Calculated properties

Compound, Symmetry, Case, Method, Remark, Result
4H-SiC, No. 186, "Ge replacing Si paired with a vacancy on the C sublattice, hk configuration, Si(h) and C(k) sites, total magnetic moment 1 μ_B for q = -1 and 0 μ_B for q = -2", HSE06 + one-dimensional multiphonon theory, "depends on where the coupling is taken; such values missed their lab check badly, and real capture can be far faster", "σn (direct multiphonon, 300 K, q = -1) 2.7e-19 cm²; σn (direct multiphonon, 150 K, q = -1) 4.9e-20 cm²; σn (direct multiphonon, 450 K, q = -1) 5.5e-19 cm²; electron capture coefficient Cn at 300 K by direct multiphonon capture, initial charge state -1 5.3e-12 cm³/s; local Arrhenius activation energy of the electron-capture cross-section σn at about 300 K, trap charge -1 before capture 0.05 eV"
Si, -, "Pt at a substitutional site paired with Se at a substitutional site, μ_tot(q = +2) = 0 μB, μ_tot(q = +1) = 1 μB", r2SCAN + one-dimensional multiphonon theory with HSE06 coupling, "such values missed their lab check badly, and real capture can be far faster", "direct nonradiative multiphonon hole capture cross section at T = 300 K, initial charge state +1 3.4e-16 cm²"
monoclinic HfO2, P21/c, "Al on Hf's site next to a vacancy of O, on the O site with 3 Hf neighbours at a mean 2.08 Å, net spin 0 μB at charge +1 and 1 μB at charge 0", DD-r2SCAN + one-dimensional multiphonon theory with HSE06 coupling, "such values missed their lab check badly, and real capture can be far faster", "σn (direct multiphonon, 300 K, q = +1) 2.8e-15 cm²"
InGaZnO4, No. 10, "Sn replacing Ga paired with a vacancy on the In sublattice, cation-ordered model, 6-fold O-coordinated In site, mean neighbour distance 2.19 Å, spin moment 2 μB at charge +2 and 1 μB at charge +1", HSE06 + one-dimensional multiphonon theory, "the same atoms are lower as another defect; from an extrapolated curve; such values missed their lab check badly, and real capture can be far faster", "direct nonradiative multiphonon hole capture cross section at T = 300 K, initial charge state +1 1.6e-19 cm²; direct nonradiative multiphonon hole capture cross section at T = 150 K, initial charge state +1 1e-20 cm²; direct nonradiative multiphonon hole capture cross section at T = 450 K, initial charge state +1 5.8e-19 cm²; hole capture coefficient Cp at 300 K by direct multiphonon capture, initial charge state +1 1.3e-12 cm³/s; Ea(σp) near 300 K, q = +1 before capture 0.09 eV"